First-principles data

HSE06 on r2SCAN+rVV10 geometries gives the 180° domain wall parallel to (10-10) in GaN (wurtzite, P6_3mc) (IDB*-type zigzag inversion domain boundary) (remark: not checked against measurements) a domain wall energy density of 310.8 mJ/m² and a domain-wall migration barrier per unit area of 552.0 mJ/m².
ωB97M-V//ωB97X-D3(BJ) gives gaseous Rh(NO) (name: nitrosylrhodium) (remark: not checked against measurements; unsure, as CCSD(T) disagrees) an IE_ad of 7.81 eV.
HSE06 ΔSCF on r2SCAN+rVV10 geometries predicts that an N atom (in C4H11NSi; bonded to 2 C and Si; accepting an H bond from O) of the adsorbed product of the step O-SiH2(NEt2)* + H → O-SiH(NEt2)* + H2 (earlier: SiH2(NEt2)2 binds at O-H and loses NEt2 as HNEt2) on α-cristobalite SiO2(101) with 4.9 single silanols per nm² (coverage 0.61 per nm²) (remark: its lab check passed, but had no case like this; the product may have lower forms) has a N 1s binding energy (referenced to the vacuum level of the adsorbate-free surface, calibrated to one measured line) of 404.40 eV.
ωB97M-V//r2SCAN+rVV10 predicts that HCOOH on Si(100)-(2×1) bearing a NH₂–H pair on every dimer in the same-side (non-alternating) arrangement along the row (adsorbed as the whole molecule, 0.85 per square nanometre) (remark: not checked against measurements; at best metastable, as a reacted form is lower in r2SCAN+rVV10) has an adsorption energy, defined as E(adsorbate/surface) − E(surface) − E(free adsorbate) of -0.62 eV.